Computed values

Within HSE, orthorhombic HgGaS2Cl in Pca21, orthorhombic is found to have a calculated minimum direct energy gap of 2.79 eV.